DFT results

Compound & Space group & Functional & Shear modulus μ [GPa] & Modulus of elasticity in tension [GPa] \\
\hline
Cs2NaNi3RhTe6 & R-3m & DFT (r2SCAN) & 17 & 44 \\